DFT results

When NbIr3 [P63/mmc] is calculated with BEEF-vdW, the heat of formation is -0.6 eV per atom.
We ran evGW0@r²SCAN on K2TeBrCl5 [I4mm] (-2.4% uniaxial strain along [100]) and found that its theoretical energy gap is 4.1 eV.